Simulation summary

Nb3V2Cr [Cmmm], +3.6% biaxial strain in the (001) plane; HSE06; atomic volume: 15.8 Å³/atom
Mg3Sc4Ru [P4/mmm]; HSE06; C$_{33}$: 71.27 GPa; C$_{44}$: 57.19 GPa; ν$_{H}$: 0.236; longitudinal sound velocity v$_{l}$ (polycrystalline): 5.841 km/s; transverse wave speed c$_{T}$ in a polycrystalline solid: 3.435 km/s; θ$_{D}$ from the mean sound velocity: 405.6 K
trigonal C4 Pt1 Si4 Sn1 [No. 156]; LDA; electronic density of states near the Fermi level (within about 0.2 eV): 0.156 states/eV per atom
tetragonal Ba1 Li2 Se2 [No. 139]; HSE06; mass density: 4.493 g/cc; mean nearest-neighbour distance: 2.736 Å; unit-cell parameter a: 4.118 Å; lattice parameter c: 13.47 Å; average nearest-neighbor distance at the 4-coordinate Se site: 2.557 Å
trigonal Al3 Cu1 Pd2 [No. 164]; PBEsol (remark: without LO-TO splitting); highest Γ-point phonon frequency: 295 cm-1
orthorhombic Ag5 Hf6 Zn1 [No. 35]; PET-OMat-S (machine-learned potential); G$_{VRH}$: 54.44 GPa; Young's modulus (Voigt–Reuss–Hill average): 140.5 GPa; ν$_{H}$: 0.290; longitudinal sound velocity v$_{l}$ (polycrystalline): 3.931 km/s; transverse wave speed c$_{T}$ in a polycrystalline solid: 2.137 km/s; θ$_{D}$ from the mean sound velocity: 263.9 K
Lu2AlGaW2O12 [P-3]; r2SCAN+D3(BJ)-ATM (remark: doubtful: it includes the strain energy of another functional's geometry); formation energy per atom: -2.79 eV per atom
B2 NiMn; r2SCAN-L; electronic density of states near the Fermi level (within about 0.2 eV): 0.703 states/eV per atom; mean carrier speed at the Fermi energy: 3.796 10⁵ m/s; spin polarization ratio near the Fermi energy: -50.46 %; maximum site-projected spin moment: 3.714 μ_B
Mg2ZnS3 [P63/mcm]; PBEsol; atomic volume: 18.5 Å³/atom
tetragonal Ge1 Si2 [No. 119], ε_[001] = -2.4%, uniaxial; Tersoff (force field); atomic volume: 20.7 Å³/atom
tetragonal ordered Cs$_{1.5}$Rb$_{0.5}$Se [No. 115]; PBEsol; lowest zone-center optical phonon frequency (negative if imaginary): 38.36 cm-1; ε$_{∞}$ (isotropic average): 3.616; zero-frequency electronic refractive index (directional average): 1.902; extraordinary minus ordinary refractive index: 0.000
monoclinic ordered SrLaAgSe$_{0.5}$S$_{2.5}$ [No. 8]; r²SCAN; average electron effective mass: 0.49 m_e
rhombohedral Al4 As1 In3 P6 [No. 160]; PBEsol; calculated minimum direct band gap: 1.403 eV
monoclinic Ba4 Cl4 I1 Sb1 [No. 8], ε_[010] = +0.5%, uniaxial; rev-vdW-DF2; calculated minimum direct band gap: 1.592 eV
tetragonal Cs1 Hg1 Na1 Se2 [No. 119], in the CsNaHgTe$_{2}$ lattice; r²SCAN; calculated band gap: 0.84 eV
monoclinic Na1 S2 Tl1 Zn1 [No. 12], in the NaTlCdS$_{2}$ lattice; PBEsol; lowest zone-center optical phonon frequency (negative if imaginary): 32.90 cm-1